Calculated properties

WC predicts that ScAlN2 in P4/mmm (+1% uniaxial strain along [100]) has a calculated bandgap energy of 0.59 eV. PBEsol+SOC gives dyscrasite (Ag3Sb) in Pmm2, orthorhombic a calculated bandgap energy of 0.00 eV. Experiment gives Ag3Sb (phase not stated) a band gap of 0 eV (metallic, no gap). DFT-LDA predicts that 2H-SiC in P63mc has a calculated bandgap energy of 2.14 eV. Measurements on it find a band gap of 3.2 eV (2H). PBE+D3 gives Si2GeO6 in C222, orthorhombic a calculated bandgap energy of 4.68 eV. HSEsol gives cubic perovskite BaTiO3 a calculated bandgap energy of 3.03 eV. Measurements on BaTiO3 (Pm-3m) find a band gap of 3.41 eV (thermal gap from high-temperature equilibrium conductivity (above 600 C), conductivity minimum vs PO2). r²SCAN predicts that LaAg2In in Fm-3m, cubic (+3% biaxial strain in the (110) plane) has a calculated bandgap energy of 0.00 eV. PBE+D3 gives Sb2Se2Te in R-3m a calculated bandgap energy of 0.21 eV. HSE06@PBE gives AuGaGeSe4 in I-4, tetragonal a calculated bandgap energy of 1.25 eV.